DFT results

r2SCAN+rVV10 run on CuGa2RhS5 (space group Cm) finished: magnetic moment = 0.0 μ_B/atom
r2SCAN meta-GGA run on Al3C (space group P6_322) finished: density = 2.93 g/cc, ΔE vs. competing phases = 398 meV per atom, cohesion energy = 4.33 eV atom⁻¹, density of states at the Fermi level = 0.33 per eV per atom
r2SCAN meta-GGA run on LiNiPd2 (space group P4/mmm) finished: bulk modulus = 114 GPa
r2SCAN meta-GGA run on Ca3Sn3O4 (space group P-3m1) finished: magnetic moment = 0.0 μ_B/atom
r2SCAN meta-GGA run on Ag3Al (space group I4/mmm), non-spin-polarized finished: average volume per atom = 17 Å3/atom
r2SCAN meta-GGA run on CsRuO2 (space group Cmcm) finished: maximum local moment m_max = 1.59 Bohr magnetons, μ_0M_s = 0.00 T, lowest energy among non-FM spin configurations, referenced to FM = -172 meV per magnetic atom
r2SCAN meta-GGA run on Nd2MnTiO6 (space group P21/c) (remark: 4f moments left out) finished: magnetic moment = 0.0 μ_B/atom
r2SCAN meta-GGA run on Fe2Ni (space group I4/mmm) finished: average volume per atom = 11 Å3/atom
r2SCAN meta-GGA run on BaGa2MoS6 (space group P2_1) finished: ΔH_f = -1.2 eV atom⁻¹
HSE06 hybrid DFT run on Ac2Ni3O9 (space group I23) finished: calculated energy band gap = 2.2 eV
r2SCAN+rVV10 run on Fe2PdS4 (space group Fd-3m) finished: density = 5.14 g/cc, cohesion energy = 4.21 eV atom⁻¹, density of states at the Fermi level = 0.46 per eV per atom
r2SCAN meta-GGA run on Mn3N (space group P6322), (10-10) surface finished: E_surf = 1.5 J/m²